DFT results

Zr4Ag (C2/m); DFT-r2SCAN; formation enthalpy 0.01 eV per atom
RbCl (rubidium chloride) (No. 221); r2SCAN+rVV10; formation enthalpy -2.28 eV per atom; vs experimental value: RbCl (Fm-3m): formation enthalpy -435.4 kJ/mol (298 K)